First-principles data

Q: What does DFT (LDA) give for a (001)-oriented surface of alpha-cristobalite SiO2 (7.1 Å thick layer)?
A: The computed band gap is 3.48 eV.
Measurements on bulk SiO2 (quartz, P3121) find a band gap of 9.0 eV (approximate).